DFT results

formula, method, remark, result
H interstitial in amorphous Ga-Zn-O (Ga:Zn = 1:2), DD-PBE0, a learned potential made the glass; not checked against measurements, "standard deviation over sites of the lowest single-hop barrier (charge +1, the proton moves to another O) 0.22 eV"
interstitial H in amorphous InGaZnO₄ (cooling rate of 3 × 10¹² K/s), HSE06 (relaxed in HSE06), a learned potential made the glass; not checked against measurements; in r2SCAN it would probably ionise first at some sites, "standard deviation over sites of the lowest single-hop barrier (charge -1, H moves among the metals) 0.36 eV"
V_O-2H complex in a-InGaZnO with In:Ga:Zn = 5:1:3, HISS, a learned potential made the glass; not checked against measurements, "standard deviation over sites of the lowest single-hop barrier (charge 0, H moves among the metals) 0.69 eV"
H interstitial in amorphous Ga-Zn-O (Ga:Zn = 1:5), HISS, a learned potential made the glass; not checked against measurements, "standard deviation over sites of the lowest single-hop barrier (charge +1, the proton moves to another O) 0.29 eV; standard deviation over sites of the lowest single-hop barrier (charge -1, H moves among the metals) 0.38 eV"
an O vacancy holding one H in amorphous In-Zn oxide (In:Zn = 1:3), HSE06 hybrid DFT, a learned potential made the glass; not checked against measurements; only 10 of 21 sites gave a value; in r2SCAN it would probably ionise first at some sites, "standard deviation over sites of the lowest single-hop barrier (charge +1, H moves among the metals) 0.57 eV"
interstitial H in amorphous In-Ga-Zn oxide (In:Ga:Zn = 2:2:1), HSE06 hybrid DFT, a learned potential made the glass; not checked against measurements; only 11 of 32 sites gave a value; in r2SCAN it would probably ionise first at some sites; a larger cell would probably lower r2SCAN's barrier at most sites, "standard deviation over sites of the lowest single-hop barrier (charge -1, from H on metal to a hydroxyl) 0.24 eV"
H interstitial in amorphous In-Ga-O (In:Ga = 2:1), HSE06 hybrid DFT, a learned potential made the glass; not checked against measurements; only 12 of 32 sites gave a value; in r2SCAN it would probably ionise first at some sites; a larger cell would probably lower r2SCAN's barrier at most sites, "standard deviation over sites of the lowest single-hop barrier (charge -1, from H on metal to a hydroxyl) 0.54 eV"
amorphous indium gallium zinc oxide (In:Ga:Zn = 2:1:2 in atomic ratio) with interstitial hydrogen, DD-PBE0, a learned potential made the glass; not checked against measurements, "standard deviation over sites of the lowest single-hop barrier (charge +1, the proton moves to another O) 0.27 eV"
two H trapped at one O vacancy in amorphous In–Zn–O with an In:Zn cation ratio of 1:1, HSE06 hybrid DFT, a learned potential made the glass; not checked against measurements, "standard deviation over sites of the lowest single-hop barrier (charge 0, H moves among the metals) 0.16 eV"
"single hydrogen atom at an oxygen vacancy site in amorphous In-Ga-Zn oxide, cation ratio In:Ga:Zn = 1:2:1", r2SCAN meta-GGA, a learned potential made the glass; not checked against measurements; in r2SCAN it would probably ionise first at some sites, "standard deviation over sites of the lowest single-hop barrier (charge +1, from H on metal to a hydroxyl) 0.26 eV; standard deviation over sites of the lowest single-hop barrier (charge +1, H moves among the metals) 0.45 eV"
interstitial H in amorphous In-Zn oxide (In:Zn = 5:1), HISS, a learned potential made the glass; not checked against measurements; in r2SCAN it would probably ionise first at some sites; a larger cell would probably lower r2SCAN's barrier at some sites, "standard deviation over sites of the lowest single-hop barrier (charge -1, H moves among the metals) 0.40 eV"
amorphous indium gallium zinc oxide (In:Ga:Zn = 3:1:1 in atomic ratio) with interstitial hydrogen, HSE06 hybrid DFT, a learned potential made the glass; not checked against measurements; in r2SCAN it would probably ionise first at some sites, "standard deviation over sites of the lowest single-hop barrier (charge -1, H moves among the metals) 0.30 eV"
amorphous indium gallium zinc oxide (In:Ga:Zn = 4:1:1 in atomic ratio) with interstitial hydrogen, HSE06 (relaxed in HSE06), a learned potential made the glass; not checked against measurements; only 5 of 28 sites gave a value; in r2SCAN it would probably ionise first at most sites; a larger cell would probably lower r2SCAN's barrier at most sites, "standard deviation over sites of the lowest single-hop barrier (charge -1, from H on metal to a hydroxyl) 0.51 eV"
interstitial H in amorphous In2O3, HISS, a learned potential made the glass; not checked against measurements; in r2SCAN it would probably ionise first at some sites; a larger cell would probably lower r2SCAN's barrier at some sites, "standard deviation over sites of the lowest single-hop barrier (charge -1, H moves among the metals) 0.55 eV"
an O vacancy in amorphous In-Ga-Zn oxide (In:Ga:Zn = 5:1:6), r2SCAN meta-GGA, a learned potential made the glass; not checked against measurements, "standard deviation over sites of the lowest single-hop barrier (charge +2, the vacancy moves) 0.22 eV"
oxygen vacancy (V_O) in amorphous indium gallium zinc oxide with In:Ga:Zn = 10:1:1, HISS, a learned potential made the glass; not checked against measurements, "standard deviation over sites of the lowest single-hop barrier (charge +2, the vacancy moves) 0.31 eV"
H interstitial in amorphous Ga-Zn-O (Ga:Zn = 2:1), HISS, a learned potential made the glass; not checked against measurements; in r2SCAN it would probably ionise first at some sites, "standard deviation over sites of the lowest single-hop barrier (charge -1, H moves among the metals) 0.31 eV"
amorphous indium gallium zinc oxide (In:Ga:Zn = 1:3:6 in atomic ratio) with interstitial hydrogen, HSE06 hybrid DFT, a learned potential made the glass; not checked against measurements, "standard deviation over sites of the lowest single-hop barrier (charge +1, the proton moves to another O) 0.22 eV"
two H trapped at one O vacancy in amorphous In–Zn–O with an In:Zn cation ratio of 2:1, HISS, a learned potential made the glass; not checked against measurements; in r2SCAN it would probably ionise first at some sites, "standard deviation over sites of the lowest single-hop barrier (charge 0, H moves among the metals) 0.50 eV"
V_O-2H complex in a-InGaZnO with In:Ga:Zn = 2:1:1, HSE06 hybrid DFT, a learned potential made the glass; not checked against measurements; a larger cell would probably lower r2SCAN's barrier at some sites, "standard deviation over sites of the lowest single-hop barrier (charge 0, from two H on metals to H2) 0.24 eV"
V_O-2H complex in a-InGaZnO with In:Ga:Zn = 4:2:3, DD-PBE0, a learned potential made the glass; not checked against measurements; in r2SCAN it would probably ionise first at some sites; a larger cell would probably lower r2SCAN's barrier at some sites, "standard deviation over sites of the lowest single-hop barrier (charge 0, from two H on metals to one H on metal and a hydroxyl) 0.45 eV"